r2SCAN meta-GGA gives a Se-for-Cl substitution (SeCl) in cubic strontium chloride (x_Se = 25%) a mean dopant–neighbour distance over the 4 closest atoms of 3.152 Å and a ΔV/V (per-atom volumes) of 4.643 %.
DFT (PBEsol) predicts that a Se-for-As substitution (SeAs) (next to 2 Cd and 2 Sb) in Cd2SbTaAs4 in #25 (1 of 16 replaced) (remark: doubtful: the cells may differ in a second way, such as a distortion that only some of them made, so their differences needn't come from the stated change) has a mean dopant–neighbour distance over the 4 closest atoms of 2.855 Å.